First-principles data

| compound | space group | system | method | remark | result |
|---|---|---|---|---|---|
| aluminum nitride | P63mc, #186 | wurtzite, uniaxial strain perpendicular to the (10-10) plane, in-plane lattice parameters fixed | r2SCAN | - | volume strain ε_V in tension at ε = 18% 18.0 %; volume strain ε_V in tension at ε = 19.5% 19.5 %; volume strain ε_V in tension at ε = 21% 21.0 % |
| the gas-phase dissociation nBuOH → nPr + CH2OH | - | parent molecule: 1-butanol | PBE0-D3(BJ)//ωB97X-D3(BJ) | not checked against measurements | bond dissociation energy at 0 K 3.48 eV |
| 3-atom Ru nucleus on an Ag(111) substrate | - | most stable configuration found, no reaction with the surface | RPBE | the same calculation in r2SCAN+rVV10 missed its lab check | energy gain per atom on clustering of isolated adatoms (positive if clustering is favorable) 1.45 eV; reaction energy for cluster(N) → cluster(N−1) + isolated adatom, all adsorbed 2.28 eV; energy per atom above the bulk-metal reference 2.57 eV; E_b = (E_slab + n E_atom − E_cluster/slab)/n 3.40 eV |
| a-SiO2 with a surface OH coverage of 4.1 per nm² | - | reaction O-H* + WCl5 → O-WCl4* + HCl, A = 1.45 nm² per cell | r2SCAN+rVV10 | this method missed its lab check on barriers; a lower path may exist; one patch of a glass that a learned potential made; the saddle may be that of another motion; the slab has a lower form | barrier height measured from the adsorbed state 0.62 eV; saddle-point energy relative to the isolated reactants -0.55 eV |
| the gas-phase dissociative electron attachment e⁻ + WOF4 → WF4 + O⁻ | - | - | r2SCAN-D4//ωB97X-D3(BJ) | not checked against measurements | thermodynamic threshold energy at 0 K 6.03 eV |
| the gas-phase ion-pair formation e⁻ + GeBr3 → GeBr2⁺ + Br⁻ + e⁻ | - | - | B2GP-PLYP-D3(BJ)//ωB97X-D3(BJ) | not checked against measurements | thermodynamic threshold energy at 0 K 7.84 eV |
| Si-doped monoclinic HfO2 (P21/c) with 12.5% of cation sites substituted | - | fully relaxed Hf28Si4O64 supercell, one special quasi-random structure | r2SCAN+rVV10 | the monoclinic phase is strongly distorted | mean Born charge of silicon 3.96 e; mean Born charge of hafnium 5.11 e; mean Born charge of oxygen -2.48 e |
| free-standing (010) slab of nonpolar orthorhombic (Pbcn) HfO2 with 8 cation layers | - | Miller indices referred to a 4.9 × 5.7 × 5.2 Å cell, clean surface | r2SCAN+rVV10 | not checked against measurements | separation of cation layers 1 and 2 (layer 1 outermost, mean of the two faces) 2.796 Å; separation of cation layers 2 and 3 (layer 1 outermost, mean of the two faces) 2.843 Å; separation of cation layers 3 and 4 (layer 1 outermost, mean of the two faces) 2.850 Å; separation of cation layers 4 and 5 (layer 1 outermost, mean of the two faces) 2.852 Å |